[PBE0] orthorhombic Au3AsS4 (Pmn2_1) (remark: doubtful): calculated band gap = 0.96 eV
[HSE06] tetragonal intermetallic Ta4AlW5 (P4/mmm), -1.2% isotropic strain within the (100) plane: density of states within about 0.2 eV of the Fermi level = 0.567 states/eV per atom, energy relative to the unstrained cell = 5.793 meV/atom, mean in-plane stress, positive in tension = -4.833 GPa
[PBEsol] In2Ga3Al2P7 (R3m): hole mass (harmonic mean over directions) = 0.281 m_e
[PBEsol] monoclinic calcium scandium titanium phosphide (CaSc2TiP4) (P2/m): density of states within about 0.2 eV of the Fermi level = 0.192 states/eV per atom